Calculations on an As substitutional on S (AsS) in Pt₄SSe₆Te (P1) (1/4 substitution) with HSE12 yield a density of states within about 0.4 eV of the Fermi energy of 0.081 states/eV per atom.
Calculations on a (010) slab of potassium cyanide (Cc) (t_film = 6.5 Å) with HSE06 yield an ionization potential of 7.0 eV.
Calculations on intermetallic CaY₂Al₉ (R3̄m) with PBEsol yield a density of states within about 0.4 eV of the Fermi energy of 0.461 states/eV per atom.
With PET-MAD-S 1.6 (machine-learned potential), we obtain for a (001) slab of intermetallic IrRh₂ (I4₁/amd) (t_film = 17.1 Å) a surface formation energy of 2.9 J/m².
With PET-MAD-S 1.6 (machine-learned potential), we obtain for Pb₃SSeTe (C2/m) a formation energy per atom of -0.6 eV per atom.
Calculations on CsH₄MnO₂F₄ (C2/c) with PBEsol yield a maximum site-projected spin moment of 3.635 Bohr magnetons.
Calculations on a (010) slab of intermetallic Mg₂Y₃Au₃Zn (Amm2) (t_film = 13.0 Å) with PBEsol yield a density of states within about 0.2 eV of the Fermi energy of 0.816 states/eV per atom.
Calculations on the silver palladium zinc silicide AgPdZnSi₂ (C2) with r2SCAN+D3(BJ)-ATM yield a density of states within about 0.4 eV of the Fermi energy of 0.259 states/eV per atom.
Calculations on a Se substitutional on P (SeP) in chalcopyrite cadmium germanium diphosphide (I4̄2d) (1/16 substitution) with LDA (remark: doubtful: it includes the strain energy of another functional's geometry) yield a substitution energy E_sub of 0.4 eV.
With r2SCAN+rVV10, we obtain for Li₃SbNi₂O₆ (C2/m) a total magnetic moment per atom of 0.3 μB/atom.
With LDA, we obtain for a (110) slab of cadmium carbodiimide (I4̄2d) (t_film = 6.9 Å) (remark: doubtful: it includes the strain energy of another functional's geometry) a surface formation energy of 0.3 J/m².
With LDA, we obtain for a sheet of ZrTiS4 (P2/m) (2 layers) (remark: doubtful: the gap is so narrow that the bands may be inverted) a me* of 0.43 m₀.